Computed values

Formula & System & Theory & Remark & Result \\
\hline
R-stacked bilayer BN switching from Ab Bc to Ab Ca stacking by interlayer sliding & biaxially strained by -4%, stacking written from the bottom layer up, anion sites capitalized & r2SCAN+rVV10 & not checked against measurements & fixed lattice constant (a = (1 + ε)a_monolayer at the applied strain ε) 2.398 Å; change in the electrostatic potential offset (upper vacuum plateau minus lower) -189.4 mV; switchable out-of-plane polarization P_2D (half the absolute change in dipole per area) 0.838 pC/m; interlayer binding energy per unit area 20.95 meV/Å²; sliding energy barrier 3.83 meV per unit cell; lateral sliding barrier divided by the in-plane cell area 0.770 meV/Å² \\
a 5-layer stack of WSe2 in AbA BcB CaC AbA BaB stacking & sites lettered from the bottom, anions in capitals & optB86b-vdW & not checked against measurements & lattice parameter fixed to that of the isolated monolayer 3.297 Å; interlayer binding energy per van der Waals gap 24.99 meV/Å²; electrostatic potential step Δφ across the slab (vacuum above minus below) -152.5 mV; out-of-plane polarization P_2D (positive upward) -1.350 pC/m \\
0°-aligned WS₂ bilayer undergoing interlayer slip from AbA-BcB to AbA-CaC stacking & compressed along the stacking direction at 8 GPa, stacking written bottom first, anions in caps & r2SCAN+rVV10 & not checked against measurements & lattice parameter fixed to that of the isolated monolayer 3.173 Å; change in the electrostatic potential offset (upper vacuum plateau minus lower) 283.8 mV; switchable out-of-plane polarization P_2D (half the absolute change in dipole per area) 1.256 pC/m; sliding energy barrier 54.44 meV per unit cell; lateral sliding barrier divided by the in-plane cell area 6.242 meV/Å²; critical shear stress for interlayer sliding 1702 MPa \\
a 4-layer stack of MoS2 in AbA BcB CbC BcB stacking & sites lettered from the bottom, anions in capitals & r2SCAN+rVV10 & - & lattice parameter fixed to that of the isolated monolayer 3.171 Å \\